The reaction [C2H6N]* + HfCl4 → Cl* + [C2H6N]HfCl3 at a full inhibitor layer of bis(dimethylamino)dimethylsilane (bound by SiMe2(NMe2)2 → SiC4H12N* + C2H6N*; 1.3 per nm²) on bare W(110) (1.48 nm² cell, gas at 10 Pa) was studied in transition-state theory on rev-vdW-DF2//r2SCAN+rVV10 (remark: not checked against measurements; with estimated vibrations), where its Arrhenius activation energy of the reaction from the adsorbed state (250 °C) equals 0.69 eV, its log10 of the rate constant of the reaction from the adsorbed state in s⁻¹ (250 °C) equals 5.2, its log10 of the reverse rate constant in s⁻¹ (250 °C) equals 6.0 and its log10 of the reaction probability per collision (250 °C) equals -8.9.
The reaction N-H* + Hf(MeCp)2Me(OMe) → N-Hf(MeCp)2Me* + MeOH (Hf(MeCp)2Me(OMe) = methoxo(methyl)bis(methylcyclopentadienyl)hafnium) on amorphous Si3N4 with 4.3 NH2 and 4.3 NH per nm² (1.16 nm² cell, gas at 10 Pa) was studied in transition-state theory on r2SCAN+rVV10 (remark: this method missed its lab check on sticking probabilities; its edge-sharing tetrahedra may be unusually reactive; one patch of a glass that a learned potential made; the slab has a lower form), where its Arrhenius activation energy of the reaction from the adsorbed state (250 °C) equals 0.90 eV, its log10 of the prefactor of the reaction from the adsorbed state in s⁻¹ (250 °C) equals 10.8, its log10 of the rate constant of the reaction from the adsorbed state in s⁻¹ (250 °C) equals 2.1, its log10 of the reverse rate constant in s⁻¹ (250 °C) equals 10.5 and its log10 of the reaction probability per collision (250 °C) equals -8.6.
The reaction MoF6 → MoF5* + F* at a full inhibitor layer of acetic acid (bound by AcOH → C2H3O2* + ½ H2; 5.6 per nm²) on clean TiN (100) facet (10 Pa gas pressure, 1.78 nm² cell) was studied in transition-state theory on optB88-vdW//r2SCAN+rVV10 (remark: not checked against measurements; each molecule is taken to wait as the bound ion; from a constrained structure, not a true saddle; its electronic state is in doubt; the adsorbed precursor is ionized, so this holds only at about one per cell; the inhibitors move aside, over an unknown barrier; the top may be a constrained point on the way into the layer; with estimated vibrations), where its Arrhenius activation energy of the reaction from the adsorbed state (400 °C) equals 1.51 eV, its log10 of the rate constant of the reaction from the adsorbed state in s⁻¹ (400 °C) equals 0.5 and its log10 of the forward rate per site in s⁻¹, ignoring the reverse reaction (400 °C) equals -0.1.
Within transition-state theory on rev-vdW-DF2//r2SCAN+rVV10, the reaction Ru(EtCp)2 → C14H17Ru* + H* (by C-H scission; Ru(EtCp)2 = bis(ethylcyclopentadienyl)ruthenium) at a full inhibitor layer of hexanethiol (bound by HexSH → C6H13S* + ½ H2; 5.7 per nm²), less one molecule per cell, on clean Ru(0001) surface (10 Pa gas pressure, 1.57 nm² cell) (remark: not checked against measurements; with estimated vibrations) is found to have a Arrhenius activation energy of the reaction from the adsorbed state (250 °C) of 1.54 eV, a log10 of the rate constant of the reaction from the adsorbed state in s⁻¹ (250 °C) of -2.0, a log10 of the reverse rate constant in s⁻¹ (250 °C) of 6.1 and a log10 of the reaction probability per collision (250 °C) of -16.5.
Within transition-state theory on optB88-vdW//r2SCAN+rVV10, the reaction Hf(NEtMe)4 → HfC12H32N4(H)* (in which the surface's O-H bond parts, with what it took from the surface in brackets; Hf(NEtMe)4 = tetrakis(ethylmethylamido)hafnium) at a full inhibitor layer of acetic acid (bound by AcOH + OH* → C2H3O2* + H2O; 6.7 per nm²), less one molecule per cell, on amorphous HfO<sub>2</sub> surface with an OH density of 6.7 nm⁻² (10 Pa gas pressure, 1.19 nm² cell) (remark: not checked against measurements; crowded by its periodic images; one patch of a glass that a learned potential made; with estimated vibrations) is found to have a Arrhenius activation energy of the reaction from the adsorbed state (250 °C) of 0.86 eV, a log10 of the rate constant of the reaction from the adsorbed state in s⁻¹ (250 °C) of 4.8 and a log10 of the forward rate per site in s⁻¹, ignoring the reverse reaction (250 °C) of -4.2.
Within transition-state theory on optB88-vdW//r2SCAN+rVV10, the reaction O-H* + HfCl4 → O-HfCl3* + HCl at a full inhibitor layer of tris(dimethylamino)(methyl)silane (bound by SiMe(NMe2)3 + H* → SiC5H15N2* + C2H7N; 1.4 per nm²), less one molecule per cell, on amorphous SiO<sub>2</sub> surface with an OH density of 4.1 nm⁻² (10 Pa gas pressure, 1.45 nm² cell) (remark: not checked against measurements; one patch of a glass that a learned potential made; the slab has a lower form; with estimated vibrations) is found to have a Arrhenius activation energy of the reaction from the adsorbed state (250 °C) of 0.60 eV, a log10 of the rate constant of the reaction from the adsorbed state in s⁻¹ (250 °C) of 7.4, a log10 of the reverse rate constant in s⁻¹ (250 °C) of 9.3, a Arrhenius activation energy of desorption of the gaseous product (250 °C) of 0.43 eV, a log10 of the rate constant of desorption of the gaseous product in s⁻¹ (250 °C) of 11.4 and a log10 of the reaction probability per collision (250 °C) of 0.0.
Within transition-state theory on r2SCAN+rVV10, the reaction O-H* + SiH4 → O-SiH3* + H2 on amorphous Al2O3 with 7.2 OH per nm² (1.11 nm² cell, gas at 10 Pa) (remark: this method missed its lab check on sticking probabilities; a higher saddle may lie on the way; an unconfirmed saddle; an upper limit; from a constrained structure, not a true saddle; includes a surface proton's move; one patch of a glass that a learned potential made; other bonds change too; the slab has a lower form) is found to have a Arrhenius activation energy of the reaction from the adsorbed state (250 °C) of 0.67 eV, a log10 of the prefactor of the reaction from the adsorbed state in s⁻¹ (250 °C) of 11.6 and a log10 of the rate constant of the reaction from the adsorbed state in s⁻¹ (250 °C) of 5.1.
The reaction Hf(OiPr)4 → C12H27HfO4* + H* (by C-H scission; Hf(OiPr)4 = tetraisopropoxohafnium) on clean Cu(111) surface (10 Pa gas pressure, 1.48 nm² cell) was studied in transition-state theory on rev-vdW-DF2//r2SCAN+rVV10 (remark: this method missed its lab check on sticking probabilities; with estimated vibrations), where its Arrhenius activation energy of the reaction from the adsorbed state (250 °C) equals 0.93 eV, its log10 of the rate constant of the reaction from the adsorbed state in s⁻¹ (250 °C) equals 2.9, its log10 of the reverse rate constant in s⁻¹ (250 °C) equals 9.0 and its log10 of the reaction probability per collision (250 °C) equals -3.8.